Computed values

| compound | symmetry | case | method | result |
|---|---|---|---|---|
| GeSb3Se6 | #1 | - | rVV10 | lattice constant a 6.963 Å; lattice constant b 6.964 Å; lattice constant c 8.374 Å |
| Cd2Hg2ZnS5 | I-4m2 | - | r2SCAN | lattice constant a 4.081 Å; lattice constant c 29.24 Å |
| Ga4Al3AsSb6 | #1 | - | r2SCAN | lattice constant a 4.311 Å; lattice constant b 4.312 Å; lattice constant c 24.70 Å |
| Hf3SiN | - | (110)-oriented film, slab thickness of about 10 Å, surface indexed in the ordered cell | PBEsol | lattice constant a 5.722 Å; lattice constant b 8.449 Å; mean distance to the nearest neighbour 2.261 Å; height between the outermost atoms 8.383 Å |